When YCuNiP2 in I-4m2, tetragonal is calculated with optB88-vdW, the electronic density of states near the Fermi level (within about 0.2 eV) is 0.494 states/eV per atom.
When LaAl2Sb in P4/mmm is calculated with HSE06 (remark: doubtful), the mean carrier speed at the Fermi energy is 6.154 10⁵ m/s.
We ran r2SCAN on La2InGe in P4/mmm, tetragonal and found that its ρ is 6.819 g/cc, its average distance from each atom to its closest neighbor is 3.226 Å, its lattice constant a is 3.980 Å, its unit-cell parameter c is 7.153 Å and its mean Ge-site bond distance (CN = 8) is 3.216 Å.
When MgPb2I6 in C2/m, monoclinic (+3% uniaxial strain along [010]) is calculated with rVV10, the lowest q = 0 optical phonon frequency ν_opt (minus sign if imaginary) is 13.56 cm^-1.
When Pb4SeTe3 in P4/mmm, tetragonal (+1.5% biaxial strain in the (110) plane) is calculated with LC-ωPBE, the theoretical smallest direct gap is 4.734 eV.
When B2 RuAl in Pm-3m (+1% biaxial strain in the (110) plane, other dimensions held) is calculated with rSCAN, the electronic density of states near the Fermi level (within about 0.2 eV) is 0.787 states/eV per atom and the mean carrier speed at the Fermi energy is 5.629 10⁵ m/s.
When Mg2Cd2TeS3 in Pm, monoclinic is calculated with r2SCAN, the harmonic mean of the directional hole effective masses is 0.390 m0, the largest normal-mode wavenumber at the simulation cell's Brillouin-zone center is 373.8 cm^-1 and the energy of mixing ΔE_mix (reference states: MgCdTe2 and MgCdS2, both in space group Pm) is -10.26 meV atom⁻¹.
When Cs2MgC2O6 in R-3m, rhombohedral is calculated with r2SCAN (remark: doubtful: it relaxed to a cell whose proportions differ from the given one's by over 8%), the V/N is 15.6 Å³ per atom.
We ran LDA on Ti2HfGa5 in I4mm, tetragonal (on the lattice of Sc2HfGa5) and found that its electronic density of states near the Fermi level (within about 0.2 eV) is 0.590 states/eV per atom.
When Cu4SiGeSe6 in Cm, monoclinic is calculated with PET-OMat-S (machine-learned potential), the heat of formation is -0.26 eV/atom.
When Sc2HfIr2 in P-3m1, trigonal is calculated with PET-MAD-S 1.6 (machine-learned potential), the K0 is 128 GPa.
We ran HSE06 on Cu2ZnGeTe4 in I-4 (+1% biaxial strain in the (110) plane, other dimensions held) and found that its theoretical band gap Eg is 0.68 eV.
We ran HSE06 on TaPtIn in F-43m, cubic and found that its theoretical band gap Eg is 1.47 eV.
We ran LDA on SnSiS4 in I-4, tetragonal and found that its c13 is 27.51 GPa, its c33 is 45.57 GPa, its c44 is 26.92 GPa, its Voigt-Reuss-Hill Poisson ratio ν_VRH is 0.257, its longitudinal sound velocity vl (polycrystalline) is 3.587 km/s and its vt (polycrystal) is 2.050 km/s.
We ran r²SCAN+rVV10 on ReTe2 in P63/mmc and found that its ρ is 9.284 g/cc, its average distance from each atom to its closest neighbor is 2.687 Å, its lattice constant a is 3.683 Å, its unit-cell parameter c is 13.44 Å and its mean Re-site bond distance (CN = 6) is 2.687 Å. In experiments on ReTe2 (orthorhombic, Pbca), the density is 9.712 g/cm³ (calculated from lattice constants).
We ran PBEsol on In2Al2AsP3 in P3m1, trigonal and found that its heat of formation is -0.33 eV/atom.